DFT results

When IrPbNaH₆ (space group F4̄3m, no. 216) is calculated with MACE-MPA-0 (machine-learned potential) (remark: without LO-TO splitting), the highest zone-center phonon is 1975 cm⁻¹.
When nickel(II) selenide (space group R3̄m, no. 166) is calculated with OFR2, the density of states within about 0.2 eV of the Fermi level is 0.756 states/eV per atom and the mean Fermi velocity is 4.061 10⁵ m/s.
When a Cu-for-Zn substitution (CuZn) in ZnCaBa (space group P4/nmm, no. 129) (1-in-8 replacement) is calculated with HSE, the substitution energy is 0.46 eV.
We ran r²SCAN+rVV10 on Rh₆Ti₂B (space group Fm3̄m, no. 225) and found that its formation energy is -0.73 eV per atom.
We ran r²SCAN on Ag₅NiIr (space group Cm, no. 8) and found that its volume is 15.8 Å³ per atom.
We ran r²SCAN on a Br-for-S substitution (BrS) (site 2 of 4) in Sn₃ZrS₆Te₂ (space group Cm, no. 8) (1-in-12 replacement) and found that its lattice constant a is 13.25 Å, its lattice constant b is 8.006 Å, its lattice constant c is 7.363 Å, its mean distance from the doped site to its 3 nearest neighbours is 2.953 Å and its change in volume per atom is 2.186 %.
We ran HISS+SOC on a thin film exposing the (100) face of cobalt digermanide (approximately 7 Å thick, with Ni on the outermost Co sites) and found that its calculated band gap is 0.00 eV.
We ran HSE on the (001) surface of SrGeN₂ (space group P2₁/c, no. 14) (5.2 Å thin film) and found that its calculated smallest direct gap is 2.350 eV.
When RuCu₃Ni₂Pt₂ (space group I4mm, no. 107) is calculated with GGA-PBEsol, the density of states within about 0.4 eV of the Fermi level is 1.345 states/eV per atom, the spin polarisation near the Fermi level is -12.36 %, the shear modulus (Hill average) is 86.99 GPa, the Young's modulus (Hill average) is 231.3 GPa, the highest zone-centre vibration of the computed cell is 261.7 cm⁻¹ and the largest spin moment on one atom is 0.295 μB.
We ran GGA-PBEsol on the neutral Cu vacancy (VCu) in Cu₂Pt₃Ba (space group P6/mmm, no. 191) (36-atom supercell, referenced to the pure elements) and found that its formation energy is 1.02 eV.
We ran vdW-DF2 on the (101) surface of InRu₄Sc₅ (space group P4/mmm, no. 123) (9.4 Å thin film) (remark: doubtful: it includes the strain energy of another functional's geometry) and found that its surface energy is 1.74 J/m².
We ran optB88-vdW on the (100) surface of InCuAg₂Se₄ (space group I4̄2m, no. 121) (3.6 Å thin film) and found that its ionization energy is 6.00 eV.
We ran r²SCAN on the (001) surface of SnAuSb (space group Pbca, no. 61) (19.7 Å thin film) and found that its surface energy is 0.55 J/m².
We ran GGA-PBEsol on the (100) surface of Sn₂GaNb₅ (space group C2/c, no. 15) (10.6 Å thin film) and found that its work function is 4.37 eV.
When the (001) surface of NbVO₄ (space group I4₁/a, no. 88) (7.6 Å thin film) is calculated with HISS (remark: doubtful: it includes the strain energy of another functional's geometry), the surface energy is 0.67 J/m².
We ran r²SCAN+rVV10 on the (010) surface of Ga₃NP₂ (space group Imm2, no. 44) (5.5 Å thin film) and found that its calculated band gap is 0.87 eV.
When BaPd2Au4 (space group I4/mmm) is calculated with OFR2 (remark: doubtful: the k-mesh, or the interpolation on it, may be too coarse), the density of states within about 0.4 eV of the Fermi level is 0.399 states/eV per atom.
When the (100) surface of CaTiIr2Ge (space group I-4m2) (8.1 Å film) is calculated with PET-OMAD-S (machine-learned potential), the surface energy is 1.42 J/m².
We ran TASK on CuLaSO (space group R3m, no. 160) and found that its onset of strong absorption (10 per μm) is 3.582 eV, its reflectance at 589 nm is 14.49 %, its refractive index at 589 nm is 2.229, its extinction coefficient at 589 nm is 0.000, its refractive index at 193 nm is 2.301 and its extinction coefficient at 193 nm is 1.030.
When RuSb (space group Pnma, no. 62) is calculated with PET-OMat-S (machine-learned potential), the formation energy is -0.10 eV per atom.
When the neutral In vacancy (VIn) in In₃Pt₂RhLa₃ (space group P31m, no. 157) (simulation box of 27 atoms) is calculated with r²SCAN, the mean outward shift of the defect site's first shell of neighbours is 0.024 Å and the largest shift of a host atom is 0.207 Å.
When Cd substituting for Tl in Li5Tl2 (space group R-3m) (1 in 8) is calculated with r²SCAN, the substitution energy is 0.27 eV.
When RuMn₂C₆N₆ (space group P3̄1m, no. 162) is calculated with HSE, the calculated widest gap near the Fermi level is 4.605 eV, the calculated gap between filled and empty levels is 4.605 eV and the largest spin moment on one atom is 4.493 μB.
We ran GGA-PBEsol on TaZr₅Hf₂ON₇ (space group P1, no. 1) (dopants far apart) (remark: doubtful: the reference from which the result counts may be unsound) and found that its interaction energy of the pair (negative for attraction) is 0.260 eV.
When a thin film exposing the (001) face of Ni₄S (approximately 10 Å thick, with Mn on the outermost Ni sites) is calculated with GGA-PBEsol, the work function is 3.69 eV.
We ran GGA-PBEsol on a Mo-for-W substitution (MoW) (3-fold site) in WHfN₂ (space group P6̄, no. 174) (11.1% Mo doping) and found that its density of states within about 0.4 eV of the Fermi level is 0.156 states/eV per atom.
When the (110) surface of Ga₂Pd₂PtRh (space group Pmc2₁, no. 26) (3.6 Å thin film) is calculated with r²SCAN+SOC, the work function is 4.82 eV.
We ran vdW-DF-cx on Pd3Te2Se2 (space group Cm) (remark: doubtful: it includes the strain energy of another functional's geometry) and found that its energy of mixing from Pd3Te4 and Pd3Se4 in the R-3m structure is -0.301 meV/atom.
We ran HISS on the (100) surface of Sc₂YN₃ (space group Pmmn, no. 59) (8.1 Å thin film) and found that its electron affinity is 2.18 eV.
When the neutral Te vacancy (VTe) in Y₂PTe (space group R3̄m, no. 166) (28-atom supercell, referenced to the pure elements) is calculated with PET-MAD-S 1.6 (machine-learned potential), the formation energy is 3.71 eV.
When the (101) surface of Ga₄CuPt (space group P4/mmm, no. 123) (10.1 Å thin film) is calculated with r²SCAN, the work function is 4.30 eV.
We ran HSE on Pt₄Sr₃Ge₂ (space group C2/m, no. 12) and found that its density of states within about 0.4 eV of the Fermi level is 0.340 states/eV per atom.